Computed values

rev-vdW-DF2 run on α-cristobalite SiO2(101) with 4.9 single silanols per nm², band of the symmetric Ru-C stretch of C bonded to O and Ru (mixed with the skeletal bend at CH bonded to two C and Ru; skeletal bend at C bonded to O and Ru; one mode per cell) at the reacting site after the step Ru(chd)(CO)3 → Ru(chd)(CO)2* + CO (chd = 1,3-cyclohexadiene), 1.6 nm² cell (remark: the product may have lower forms) finished: average length of the stretching bonds = 1.874 Å
DFT-PBEsol run on hydroxylated (0001) surface of α-Al2O3 at a bridging OH coverage of 15.3 nm⁻², band of the Al-O stretch of OH bonded to two Al (one mode per cell) at the reacting site after the step O-H* + O-SiMe2(NMe2)* → (O)2SiMe2* + HNMe2 (earlier: SiMe2(NMe2)2 binds at O-H and loses NMe2 as HNMe2), 1.4 nm² cell (remark: the product may have lower forms) finished: average length of the stretching bonds = 1.824 Å
DFT-PBEsol run on pristine Mo(110) slab, band of the Si-C stretch of CH3 bonded to Si (one mode per cell) at the reacting site before the step Cl* + SiMe3* → SiMe3Cl (earlier: SiMe3Cl dissociates at its bond to Cl), 1.1 nm² cell finished: average length of the stretching bonds = 1.898 Å
rev-vdW-DF2 run on bare Si(100), with buckled dimers (p(2×2)), band of the Si-Si stretch of Si bonded to three C and Si (mixed with the motion of the slab's own bonds; one mode per cell) at the reacting site after the step SiMe3(NMe2) → SiMe3* + NMe2*, 1.2 nm² cell (remark: the product may have lower forms) finished: average length of the stretching bonds = 2.365 Å
DFT-PBEsol run on pristine Ir(111) slab, band of the C-C stretch of CH bonded to two C and Ir (mixed with the bend of CH bonded to two C and Ir; the 2nd highest in wavenumber of 3 such; one mode per cell) at the reacting site after the step RuCp2 → Ru(C5H5)* + C5H5*, 1.0 nm² cell (remark: the product may have lower forms) finished: average length of the stretching bonds = 1.481 Å
r²SCAN+rVV10 run on a-InGaZnO4 terminated by OH at an areal density of 6.9 nm⁻², band of the O-H stretch of OH bonded to Ga (one mode per cell) at the reacting site before the step O-H* + WF6 → O-WF5* + HF, 1.2 nm² cell (remark: one small patch, and a learned potential made the glass) finished: average length of the stretching bonds = 0.961 Å, k∥ (Cartesian, interatomic, along the bond) = 50.2 eV/Å²
rev-vdW-DF2 run on InP(110), clean surface, band of the symmetric C-H stretch of CH3 bonded to N (one mode per cell) at the reacting site after the step SiMe3(NMe2) → SiMe3* + NMe2*, 1.5 nm² cell (remark: the product may have lower forms) finished: average length of the stretching bonds = 1.114 Å
rev-vdW-DF2 run on β-Si3N4(0001) functionalized with OH at 6.0/nm² and NH at 6.0/nm², band of the symmetric Hf-Cl stretch of Cl bonded to Hf (one mode per cell) at the reacting site after the step O-H* + HfCl4 → O-HfCl3* + HCl, 1.5 nm² cell (remark: the product may have lower forms) finished: average length of the stretching bonds = 2.333 Å